* AlLuO₆Sc₂ (P-6m2): HSE06 calculated band gap 5.31 eV
* AlAs₄Ga₆P₃ (R3m): PBEsol calculated band gap 0.93 eV
* disodium molybdate (Fd-3m), -1% uniaxial strain along [001]: HSE06@PBE calculated band gap 6.34 eV; vs experiment: unstrained Na2MoO4 (Fd-3m): optical gap = 4.57 eV (absorption edge from [F(R)hv]^2 plot, UV-Vis diffuse reflectance)
* aluminium telluride (R3), +4.5% shear strain between [1-100] and [0001]: LDA calculated band gap 0.61 eV; vs experiment: unstrained Al2Te3 (phase not stated): band gap = 2.4 eV